DFT results

compound  space group  system  theory  density of states within about 0.2 eV of the Fermi level [states/eV per atom]  spin polarisation near the Fermi level [%]  largest spin moment on one atom [μB]
cubic SrFeZrTiO6  F-43m, No. 216  at the lattice parameters of SrCaZrTiO6  PBE  0.406  -100  3.547